First-principles data

HSE06@PBE gives perovskite NaZnF3 (001) (10.8 Å film) an electron affinity of 3.1 eV.
DFT-PBE gives Sn_Al (site 2 of 4) in TiTaAl4 (Imma) (1 in 16) a density of states N(E) averaged over approximately EF ± 0.4 eV of 0.501 states/eV per atom.
DFT-PBEsol gives ZrCuSi2 (100) (P4/nmm) (5.5 Å film) a density of states N(E) averaged over approximately EF ± 0.2 eV of 0.562 states/eV per atom.
DFT (LDA) predicts that TaNiAl2 (100) (I-4m2) (7.6 Å film) has a workfunction of 4.1 eV.